At the HSE06 hybrid DFT level, a Zr_{Ga} center in V2GaC in #194 (1/8 substitution) shows a mean density of states in a window of roughly ±0.4 eV centred on EF of 0.406 states/eV per atom.
According to r2SCAN+rVV10, a Va_{Mo}⁰ center (4-fold site) in Mo3VS4Te4 in #44 (24-atom supercell) has a mean density of states in a window of roughly ±0.4 eV centred on EF of 0.318 states/eV per atom.
According to vdW-DF3-opt1, an Y_{i}⁰ center in YRuIn5 in #123 (28-atom supercell) has a mean density of states in a window of roughly ±0.4 eV centred on EF of 0.429 states/eV per atom.
According to HSE06 hybrid DFT, ThPtAl in #189 has a computed VBM–CBM gap of 0.00 eV.